## c-boron nitride, nitrogen on the boron site (NB), q = -1, point group Cs
HSE06 at r2SCAN's lattice results
average distance between the defect N atom and 2 neighboring N atoms: 1.437 Å